Computed values

Compound, Space group, measured, Method, Remark, Formation energy [eV per atom]
NTaV3, Pm-3m, -, HSE06, -, -0.5
ordered WGe0.5Si1.5, Cm, -, HSE06, doubtful: it includes the strain energy of another functional's geometry, -0.2
AlTi2, I4/mmm, -, HSE06, -, -0.3
Cu3O8V2, P-1, -, r2SCAN, -, -1.7
CaYAgTe3, Cmcm, -, r2SCAN+D3(BJ)-ATM, -, -1.4
Pb3SSe2, C2/c, -, PBEsol, -, -0.5
F6HfTa, Fm-3m, -, r2SCAN, "doubtful: a missing or small moment may come from starting with too little spin, or none", -3.0
AgBaInMg2, I4mm, -, SOGGA, -, -0.2
Te4Zr3, R-3m, -, r2SCAN+rVV10, -, -0.8
AlGaS2Se, Cm, -, HSE06, -, -0.9
CrRuTaV, P4mm, -, LDA, doubtful: it includes the strain energy of another functional's geometry, -0.2
GaInMg3O6, R3m, -, r2SCAN, -, -2.5
Al2GaIn3N6, C2/m, -, PET-OMat-S (machine-learned potential), -, -0.2
ZrPtSSe3, Pm, -, r2SCAN+D3(BJ), -, -1.0
BaMgO6Se2, R-3, -, r2SCAN+D3(BJ), -, -1.9
Ag3Mo2Ru3, Amm2, -, MACE-MPA-0 (machine-learned potential), -, 0.4
wolframite InTaO4, P2/c, -, r2SCAN, -, -2.6
F6SrZn2, C2/m, -, AM05, doubtful: it includes the strain energy of another functional's geometry, -2.9
Al2GaGe2RuSc3, Amm2, -, HSE06, doubtful: it includes the strain energy of another functional's geometry, -0.9
SrYB2O6, R-3, -, rMS-RPBEl, -, -2.6
Na2RuBr6, Fm-3m, -, PBEsol, -, -0.9
Al4NP3, Amm2, -, PET-OMat-S+D3(BJ) (machine-learned potential), -, -0.6
S3Sb2, P21/m, S3Sb2 (Pnma): formation enthalpy -36 kcal/mol (298 K), HSE06, -, -0.2
C3Hf2Ta, I4/mmm, -, BEEF-vdW, -, -0.9